{"compound": "Ti2O3", "space_group": "C2/c", "method": "r2SCAN+U", "formation energy [eV per atom]": -3.15, "observed": "Ti2O3 (R-3c): formation enthalpy -1520.8 kJ/mol, or -3.1525 eV/atom (298 K)"}
{"compound": "orthorhombic Pd3Pt", "space_group": "No. 65", "method": "DFT-r2SCAN", "EFG V_zz (Pt) [×10²¹ V/m²]": -0.38, "quadrupole asymmetry parameter for platinum": 0.55}